Calculations on a (100) slab of WTa in Cmmm (d_slab = 8.1 Å) with vdW-DF yield an E_vac − E_F of 3.41 eV. With PW91, we obtain for a (110) slab of AuRb in Pm-3m (d_slab = 14.8 Å) (remark: doubtful: it includes the strain energy of another functional's geometry) a surface energy σ of 0.15 J/m2.